Simulation summary

tetragonal V$_4$FeTe$_4$ in I4/m, No. 87 by r2SCAN meta-GGA -> net moment 0.2 μB/atom
triclinic PbFe$_4$As$_{10}$O$_{22}$ in P$\bar{1}$, No. 2, biaxially strained by +0.5% in the (001) plane by HISS (remark: not the ground state) -> net moment 0.5 μB/atom
Cs2MnCl5Br in I4mm, spins 120° spiral by HSE06 hybrid DFT -> net moment 0.0 μB/atom
orthorhombic VMnIrAu in Pmmm, No. 47 by DFT (PBEsol) (remark: doubtful) -> net moment 0.4 μB/atom
CaMn2Bi2 in P-3m1 by DFT (PBEsol) (remark: not the ground state; doubtful) -> net moment 1.7 μB/atom
monoclinic Ba$_2$UCu$_2$S$_5$ in C2/m, No. 12 by DFT (PBEsol) -> net moment 0.2 μB/atom
tetragonal BaEuCu$_2$Se$_2$F$_2$ in P4mm, No. 99, biaxially strained by +1% in the (001) plane by r2SCAN meta-GGA -> net moment 0.9 μB/atom
NdNi4Sn in Cmmm, orthorhombic by MS-PBEl -> net moment 0.5 μB/atom
FeSbO4 in I41md, spins alternating (001) planes by SCAN -> net moment 0.0 μB/atom
rhombohedral NiCo$_2$HfO$_6$ in R3, No. 146, biaxially strained by +1.6% in the (0001) plane by r2SCAN meta-GGA -> net moment 0.2 μB/atom
tetragonal Co$_4$Pt$_5$Cu in P4/mmm, No. 123, biaxially strained by +3% in the (001) plane by DFT-LDA -> net moment 0.9 μB/atom
cubic GaFe in Pm$\bar{3}$m, No. 221 by DFT (PBEsol) -> net moment 0.3 μB/atom